Computed values

## L12 Ni3Ge [Pm-3m, no. 221]
LDA results
electronic DOS in a window of about ±0.2 eV centered on the Fermi energy: 0.556 states/eV per atom
mean magnitude of the group velocity on the Fermi surface: 1.489 10⁵ m/s

## hcp Au [P63/mmc], -0.5% uniaxial strain along [11-20]
GGA-PBEsol results
electronic DOS in a window of about ±0.2 eV centered on the Fermi energy: 0.297 states/eV per atom
mean magnitude of the group velocity on the Fermi surface: 12.91 10⁵ m/s

## RuCuAl [Cmcm]
PBEsol+SOC results
electronic DOS in a window of about ±0.2 eV centered on the Fermi energy: 0.760 states/eV per atom

## Ba2ScHfO6 [Fm-3m, no. 225]
LAK results
electronic DOS in a window of about ±0.2 eV centered on the Fermi energy: 0.690 states/eV per atom

## FeGa [Pm-3m, no. 221], on the lattice of FeAl
PBEsol+SOC results
electronic DOS in a window of about ±0.2 eV centered on the Fermi energy: 1.149 states/eV per atom
largest on-site spin moment: 0.711 Bohr magnetons
magnitude of the largest atomic orbital magnetic moment: 0.038 Bohr magnetons

## W8Pd [I4/mmm, no. 139]
optB88-vdW results
electronic DOS in a window of about ±0.2 eV centered on the Fermi energy: 0.839 states/eV per atom

## V2MoRe [F-43m, no. 216], on the lattice of V2MoCr
HSE03 results
electronic DOS in a window of about ±0.2 eV centered on the Fermi energy: 0.365 states/eV per atom
mean magnitude of the group velocity on the Fermi surface: 7.415 10⁵ m/s

## BaOsO3 [Pm-3m], at 16 GPa
BEEF-vdW results
electronic DOS in a window of about ±0.2 eV centered on the Fermi energy: 0.813 states/eV per atom

## AgCuSn [I4mm, no. 107]
r²SCAN results
electronic DOS in a window of about ±0.2 eV centered on the Fermi energy: 0.284 states/eV per atom
Voigt–Reuss–Hill shear modulus: 11.74 GPa
VRH-averaged elastic modulus E: 33.75 GPa
elastic stiffness c11: 85.71 GPa
elastic stiffness c12: 84.39 GPa
elastic stiffness c13: 84.86 GPa

## ScRuCo2C [P4/mmm, no. 123], +2% biaxial strain in the (001) plane
optB88-vdW results
electronic DOS in a window of about ±0.2 eV centered on the Fermi energy: 0.449 states/eV per atom
near-E_F spin polarization: -49.91 %
largest on-site spin moment: 0.560 Bohr magnetons
strain-induced change in total energy: 12.70 meV/atom
average in-plane stress (σ_xx + σ_yy)/2 (tensile > 0): 8.273 GPa

## HfGe [Cmcm, no. 63]
AM05 results
electronic DOS in a window of about ±0.2 eV centered on the Fermi energy: 0.302 states/eV per atom
energy relative to the Fm-3m phase: -85.56 meV/atom

## BaPdIn [P-6m2]
LDA results
electronic DOS in a window of about ±0.2 eV centered on the Fermi energy: 0.734 states/eV per atom
mean magnitude of the group velocity on the Fermi surface: 4.808 10⁵ m/s
elastic stiffness c11: 78.55 GPa
elastic stiffness c12: 81.42 GPa
elastic stiffness c13: 34.56 GPa
elastic stiffness c33: 46.62 GPa

## TiHfSb [I4mm, no. 107]
vdW-DF3-opt2 results
electronic DOS in a window of about ±0.2 eV centered on the Fermi energy: 1.027 states/eV per atom
mean magnitude of the group velocity on the Fermi surface: 2.361 10⁵ m/s

## Y2Sc2Si2N [I4/mmm, no. 139]
GGA-PBEsol results
electronic DOS in a window of about ±0.2 eV centered on the Fermi energy: 0.784 states/eV per atom
Voigt–Reuss–Hill shear modulus: 68.33 GPa
VRH-averaged elastic modulus E: 168.0 GPa
elastic stiffness c11: 223.2 GPa
elastic stiffness c12: 55.47 GPa
elastic stiffness c13: 44.40 GPa

## B5N3Sb2 [Imm2, no. 44]
rSCAN results
electronic DOS in a window of about ±0.2 eV centered on the Fermi energy: 0.140 states/eV per atom

## Ag2LaInSi [I4mm]
SCAN results
electronic DOS in a window of about ±0.2 eV centered on the Fermi energy: 0.358 states/eV per atom

## Mo2NbRu2Cu [P4mm, no. 99]
WC results
electronic DOS in a window of about ±0.2 eV centered on the Fermi energy: 1.016 states/eV per atom

## ZrHfZn [I4mm], on the lattice of ZrTiZn
r2SCAN+SOC results
electronic DOS in a window of about ±0.2 eV centered on the Fermi energy: 0.778 states/eV per atom
mean magnitude of the group velocity on the Fermi surface: 3.799 10⁵ m/s

## W3Ge [P4/mmm, no. 123], on the lattice of V3Ge
HISS results
electronic DOS in a window of about ±0.2 eV centered on the Fermi energy: 0.375 states/eV per atom
mean magnitude of the group velocity on the Fermi surface: 7.861 10⁵ m/s

## CaRhSi [P4/nmm, no. 129]
LDA results
electronic DOS in a window of about ±0.2 eV centered on the Fermi energy: 0.456 states/eV per atom

## Rb2WOCl5 [I4mm, no. 107], +0.75% uniaxial strain along [001]
r²SCAN results
electronic DOS in a window of about ±0.2 eV centered on the Fermi energy: 0.443 states/eV per atom
strain-induced change in total energy: 0.051 meV/atom
stress along the uniaxial loading direction (positive for tension): 0.121 GPa

## Hf3S4Te2 [P-3m1, no. 164]
rVV10 results
electronic DOS in a window of about ±0.2 eV centered on the Fermi energy: 0.259 states/eV per atom
Voigt–Reuss–Hill shear modulus: 20.65 GPa
VRH-averaged elastic modulus E: 51.52 GPa
elastic stiffness c11: 101.6 GPa
elastic stiffness c12: 20.14 GPa
elastic stiffness c13: 12.78 GPa

## V2PtS4Se2 [P3m1, no. 156]
r2SCAN+D3(BJ) results
electronic DOS in a window of about ±0.2 eV centered on the Fermi energy: 0.412 states/eV per atom
near-E_F spin polarization: 78.16 %
largest on-site spin moment: 1.284 Bohr magnetons

## L12 TiRh3
LDA (VWN) results
electronic DOS in a window of about ±0.2 eV centered on the Fermi energy: 0.934 states/eV per atom
mean magnitude of the group velocity on the Fermi surface: 4.031 10⁵ m/s